Calculated properties

At the r²SCAN level, a thin (111)-oriented layer of Mo (about 10 Å thick, with Ag for the outermost Mo) shows an electron work function of 4.01 eV. According to GGA-PBE, the (110) surface plane of CuInAl (space group F-43m) (10.8 Å film) has an electron work function of 4.36 eV. At the GGA-PBE level, the (100) surface plane of WTiO4 (space group Cmmm) (10.0 Å film) shows an electron work function of 4.69 eV. At the GGA-PBE level, the (10-10) surface of Hf2TiC3 (space group P-3m1) (5.6 Å film) shows an electron work function of 3.75 eV. According to GGA-PBE, a thin (100)-oriented layer of Pd2PtCo3O6 (about 13 Å thick (on the ordered crystal's own axes), with Se for the outermost O) has an electron work function of 4.87 eV. According to DFT-LDA, a thin (11-20)-oriented layer of HfSe (about 9 Å thick, with Te for the outermost Se) has an electron work function of 3.98 eV. At the GGA-PBE level, the (100) surface plane of MnP-type NiSi (13.0 Å film) shows an electron work function of 4.86 eV. As measured, NiSi (Pnma) has a work function of 4.84 eV (approximate value). At the GGA-PBEsol level, the (10-11) surface of Ni3Au2 (space group R-3m) (4.7 Å film) shows an electron work function of 5.14 eV.